First-principles data

According to LDA, cubic Cs2VMnF6 [Fm-3m, no. 225] has a largest single-site spin moment (m_max) of 4.814 μB.